DFT results

Ag4Cu, slab cut parallel to the (001) plane, parent-cubic {111} orientation, with a thickness of about 9 Å by DFT-HSE06 => near-Fermi-level density of states (DOS, window half-width ≈ 0.2 eV) 0.267 states/eV per atom
Nb3WCN3 (11-20) (P3m1), film 7.3 angstroms in thickness by HSE12s => near-Fermi-level density of states (DOS, window half-width ≈ 0.2 eV) 0.424 states/eV per atom